First-principles data

Crystal & Space group & Case & Method & Remark & Result & lab value \\
\hline
BaMg(CO3)2 & R-3c & - & r2SCAN & - & theoretical band gap 5.0 eV & - \\
ThSiO4 & I41/amd & - & HSE06, of the electrons alone, at long wavelengths & - & refractive index 1.832; birefringence 0.061 & refractive index 1.8 (thorite, at 589 nm) \\
Ag$_{3}$Au$_{7}$(510) surface & C2/m, monoclinic & - & r2SCAN & - & work function 4.9 eV & - \\
PrCuGe$_{2}$(111) surface & Cmcm, orthorhombic & - & r2SCAN & - & surface energy 1.0 J/m2 & - \\
La$_{3}$Ir$_{2}$ & R-3, rhombohedral & - & PBEsol & - & formation energy -0.6 eV/atom & - \\
Ca3Ga2Si2 & Immm & ion: Ca, by: vacancy, directions: 1 & r²SCAN (on a learned potential's structures, which DFT didn't relax again where its forces were small, with any size correction from that potential's own relaxations) & - & migration barrier for Ca by vacancies along the easiest path 1.12 eV & - \\
D8m W$_{5}$Si$_{3}$ & - & - & r²SCAN+rVV10 & - & volume 14 Å³/atom & - \\
ErAgTe2 & P-421m & - & HSE06 & - & volume 29 Å³/atom & - \\
rock-salt MgS & - & As$_{\mathrm{S}}$ defect & r²SCAN, against HSE06's band edges & - & defect's donor level, below the conduction-band bottom 2.84 eV; defect's acceptor level, above the valence-band top 1.47 eV; defect's deepest level, from the nearer band edge 1.47 eV & - \\
Li2W2O7 & P-1 & - & r2SCAN & - & shear modulus 30 GPa; Young's modulus 77 GPa & - \\
AlTi4N3 & P63/mmc & (10-10) surface & PBEsol & - & work function 3.6 eV & - \\
Co(ClO4)2 & R-3 & - & r²SCAN+rVV10 & the magnetic order is undecided & largest atomic moment 2.59 μB; magnetisation 0.25 T; lead of parallel spins over the best other order 0.0 meV per magnetic atom & - \\
Ni2Ge & Pnma & (210) surface, no spin & r2SCAN & - & surface energy 1.5 J/m2 & - \\
ScZr$_{3}$O & Pm-3m, cubic & - & r2SCAN & - & density 5.90 g/cm³; energy above competing phases 147 meV/atom; cohesive energy 5.94 eV/atom; states at Fermi level 1.02 per eV per atom & - \\
Hf2AlSi & Amm2 & slab: large & r2SCAN & −1.88 eV on another face & adsorption energy of CO by r2SCAN -2.257 eV & - \\
Al32SnGe15S16 & P-4 & - & r²SCANh & - & volume 22 Å³/atom & - \\
HfTiO4 & P21212 & neutral Hf vacancy, Hf-rich & r2SCAN & - & formation energy 15.7 eV & - \\
Ca$_{2}$PtO$_{4}$ & Cmmm, orthorhombic & - & r2SCAN & - & theoretical band gap 1.7 eV & - \\
Zr$_{10}$Sn$_{7}$ & P-31m, trigonal & - & r²SCAN+rVV10 & - & elongation of the equilibrium shape 1; flatness of the equilibrium shape 1.03; share of the equilibrium shape on its main form of face 23 %; mean surface energy of the equilibrium shape 1.73 J/m²; formation energy of a 5 nm particle -0.376 eV per atom; sphericity of the equilibrium shape 0.97 & - \\
Ag$_{3}$AsSe$_{4}$(010) surface & Pmn2$_{1}$, orthorhombic & - & r²SCAN+rVV10 & - & surface energy 0.3 J/m2 & - \\
FeIn$_{31}$Sn$_{16}$Se$_{16}$ & P2, monoclinic & - & r²SCAN+rVV10 & - & bulk modulus 43 GPa & - \\
eta-Ti$_{4}$Cu$_{2}$O(110) surface & - & - & r2SCAN & - & surface energy 2.2 J/m2 & - \\
Cu$_{3}$Co$_{9}$O$_{16}$ & C222, orthorhombic & - & r2SCAN & - & bulk modulus 216 GPa & - \\
CdAlSbS & R3m, rhombohedral & Ti$_{\mathrm{Cd}}$ defect & the study of a defect in HSE06 (with r²SCAN+rVV10's lattice and size correction) & - & defect's donor level by HSE06, below the conduction-band bottom 0.82 eV; defect's deepest level by HSE06, from the nearer band edge 0.27 eV & - \\